Compound & Space group & Method & Mean distance from the Bi site to its 6 nearest neighbours [Å] \\
\hline
Ge$_{2}$Bi$_{2}$STe$_{4}$ & Cm & PBE & 3.113 \\
AlBiGa$_{2}$O$_{6}$ & Cm & PBEsol & 2.320 \\